monoclinic P21/c HfO₂ co-doped with Al (6.25%) and Ta (6.25%) on the cation sublattice (epitaxial constraint: polar phase (001), biaxial strain +2%, orientation of lowest energy for this phase, 1 SQS, Hf₂₈Al₂Ta₂O₆₄) was studied in r²SCAN+rVV10, where its average effective coordination number of O equals 3.3 and its mean interatomic distance from O to its bonded neighbors equals 2.103 Å.
the gas-phase dissociative ionization e⁻ + Zr(OiPr)2 → Zr(OiPr) + OiPr⁺ (rearranged) + 2 e⁻ was studied in ωB97M-V//ωB97X-D3(BJ) (remark: not checked against measurements; a ground state's spin is unsure; spin-contaminated), where its thermodynamic threshold energy at 0 K equals 10.50 eV.
A surface O atom (bonded to 2 Si, and to Hf of the adsorbate; 1.5 Å below the adsorbate-free surface's top heavy atom; one of 2 alike) beside intact adsorbed HfI4 on a-SiO₂ (4.1 Si-CH₃/nm²) (adsorbed at an areal density of 0.69/nm²) was studied in r²SCAN+rVV10 (remark: one small patch, and a learned potential made the glass; at best metastable, as a reacted form is lower), where its minimum O–Si bond length equals 1.63 Å, its max. O-Si bond distance equals 1.67 Å and its surface–adsorbate O–Hf bond length equals 2.34 Å.
A germanium substitutional on nitrogen in beta-Si₃N₄ (charge +2, spin 1/2, on the N site with 3 Si at a mean 1.73 Å, about C1 symmetry, nucleus: N with 3 Si at 1.70 to 1.75 Å, 2.83 Å from the atom with the most spin) was studied in HSE06 (remark: this charge is never the stable one), where its principal component of A(¹⁴N) with the smallest absolute value equals 9.61 MHz, its ¹⁴N principal hyperfine coupling constant (middle by magnitude) equals 9.83 MHz, its largest-magnitude principal component of the nitrogen-14 hyperfine interaction equals 26.6 MHz and its core-polarization contribution to the ¹⁴N isotropic hyperfine coupling constant equals -5.40 MHz.
Within rev-vdW-DF2//r²SCAN+rVV10, TiCl4 adsorbed on hydroxylated monoclinic HfO2(-111), with 2.3 terminal OH, 2.3 bridging OH and 2.3 H2O per nm² (coverage 0.76 per nm², intact) (remark: not checked against measurements; partly dissociated, with a bond stretched by over 18%; a bond of the surface opens) is found to have an adsorption energy E_ads (negative = exothermic) of -1.82 eV.
the gas-phase dissociative electron attachment e⁻ + AlH(OMe)2 → AlH(OMe) + OCH3⁻ was studied in r²SCAN-D4//ωB97X-D3(BJ) (remark: not checked against measurements), where its thermodynamic threshold energy at 0 K equals 3.22 eV.
gaseous Mo(CO)3(PF3) (name: tricarbonyl(trifluorophosphine)molybdenum) was studied in binary-encounter-Bethe (BEB) theory on Hartree-Fock orbitals with an ωB97M-V threshold (remark: not checked against measurements; Hartree-Fock's electronic state may differ from DFT's), where its total ionisation cross section σ_ion for 70 eV electrons equals 17.6 Å², its total ionisation cross section σ_ion for 100 eV electrons equals 18.1 Å², its total ionisation cross section σ_ion for 200 eV electrons equals 15.6 Å², its total ionisation cross section σ_ion for 500 eV electrons equals 9.82 Å² and its total ionisation cross section σ_ion for 1000 eV electrons equals 6.14 Å².
A Ga atom (bonded to 4 O; 3.85 Å from the defect) at an O vacancy (charge 0; the missing O was bonded to 1 In, 1 Ga and 2 Zn; nearest metals Zn at 1.6 Å, In at 1.9 Å, Zn at 2.3 Å, Ga at 2.5 Å and Zn at 3.2 Å) in amorphous In-Ga-Zn-O (In:Ga:Zn = 1:1:2) was studied in r2SCAN (remark: not checked against measurements; a learned potential made the glass; it may ionize in a larger cell; includes a lasting rearrangement of the glass; with the core hole its sign may differ), where its Ga 1s binding energy shift without final-state effects, relative to the Ga average in the defect-free film equals -0.06 eV and its initial-state ΔBE(Ga 1s) vs. the same atom without the defect equals -0.37 eV.
Within r²SCAN+rVV10, SF₄ on the bare molybdenum (110) surface (coverage 0.89 × 10¹⁴ cm⁻², molecular state) (remark: this method missed its lab check; at best metastable, as a reacted form is lower in r2SCAN+rVV10) is found to have an adsorption energy E_ads (negative = exothermic) of -0.40 eV.
the CH₃CH₂CH₂* → CH₃CH₂CH* + H* step on the Si-terminated IrSi(011) slab (axes b < a < c) was studied in harmonic transition-state theory on r²SCAN+rVV10//rev-vdW-DF2 (remark: the same calculation in rev-vdW-DF2 missed its lab check on barriers), where its base-10 logarithm of the forward reaction rate constant in s⁻¹ at 200 °C equals 3.2, its base-10 logarithm of the forward reaction rate constant in s⁻¹ at 300 °C equals 4.9, its base-10 logarithm of the forward reaction rate constant in s⁻¹ at 400 °C equals 6.1 and its base-10 logarithm of the per-site reverse rate constant in s⁻¹ at 300 °C and unit coverages equals 7.3.
A surface Ru atom (bonded to 9 Ru, and to I and Ti of the adsorbate; 1.2 Å below the adsorbate-free surface's top heavy atom) beside reacted TiI4 (split into ITi (on O and Ru) and 3 × I (on Ru)) on 0.25 ML O(hcp)/Ru(0001)-(2×2) (adsorbed at an areal density of 0.99/nm²) was studied in r²SCAN ΔSCF on r²SCAN+rVV10 geometries (remark: its lab check passed, but had no case like this; other products may be lower), where its Ru 3d5/2 core-level binding energy relative to EF (calibrated against one experimental peak) equals 279.77 eV, its Ru 3d5/2 core-level shift with respect to the substrate line equals -0.23 eV, its initial-state term of ΔEB(Ru 3d5/2) relative to the substrate line equals -0.22 eV and its final-state component of the Ru 3d5/2 CLS (referenced to the substrate line) equals -0.01 eV.
Within harmonic transition-state theory on r²SCAN+rVV10//rev-vdW-DF2, the splitting of adsorbed SiH₂Cl into adsorbed SiH₂ and one chlorine adatom on the silicon-terminated (101̄1) plane of hexagonal MoSi₂ (remark: the same calculation in rev-vdW-DF2 missed its lab check on barriers; the path may rise further; only an estimate, as no saddle converged) is found to have a base-10 logarithm of the per-site reverse rate constant in s⁻¹ at 300 °C and unit coverages of 6.0.
Within PBEsol, an adsorbed gold cluster of 2 atoms on clean TiN(100) (no chemical reaction with the support) (remark: the same calculation in r2SCAN+rVV10 missed its lab check) is found to have an energy of the heaped or upright form less the flat-lying form of 0.42 eV.
Within r2SCAN, a Zn atom (bonded to 4 O; 3.33 Å from the defect) at interstitial H (charge -1; as H on metal; nearest metals Zn at 1.7 Å, Zn at 1.7 Å, In at 2.6 Å, Ga at 3.3 Å and Zn at 3.3 Å) in amorphous InGaZnO₄ (a-InGaZnO₄) (remark: not checked against measurements; a learned potential made the glass; usually not the lowest form at this charge; without the cell's charged background, about 0.2 eV higher per unit of positive charge; with the core hole its sign may differ) is found to have a Zn 1s binding energy shift without final-state effects, relative to the Zn average in the defect-free film of -0.41 eV and an initial-state ΔBE(Zn 1s) vs. the same atom without the defect of 0.12 eV.
Within PBE0-D3(BJ)//ωB97X-D3(BJ), a ligand-transfer intermediate in the gas-phase reaction Ti(CH₃)Cl₃ + Al(CH₃)₃ → Ti(CH₃)₂Cl₂ + Al(CH₃)₂Cl (S = 0, new bonds formed and old bonds not yet broken) (remark: not checked against measurements) is found to have an enthalpy relative to the separated reactants at 298 K of -32.5 kJ mol⁻¹.
Within transition-state theory on r²SCAN+rVV10, tetrakis(dimethylamido)hafnium adsorbed on a full inhibitor layer of aniline (bound by aniline → C6H6N* + H*; 4.5 per nm²) on clean (001) surface of C54-type TiSi₂ (cell footprint 1.57 nm², gas pressure set to 10 Pa) (remark: not checked against measurements; the slab has a lower form; with estimated vibrations) is found to have a log10(equilibrium coverage) of the molecularly adsorbed species at 250 °C, as a fraction of sites and with reactions neglected of -9.9.